Computed values

According to r²SCAN, an In atom (bonded to 5 O; to 6 O without the defect; 2.66 Å from the defect) at an O vacancy (charge +2; the missing O was bonded to 2 In and 2 Zn; nearest metals In at 2.4 Å, Zn at 2.4 Å, Zn at 2.5 Å, In at 2.7 Å and Ga at 3.4 Å) in amorphous InGaZnO4 of low density (5.24 g/cm³) (remark: such values missed their lab check, which had only other elements; a learned potential made the glass) has a ¹¹⁵In nuclear quadrupole coupling constant (C_Q) of 289 MHz and a η$_Q$ of 0.48.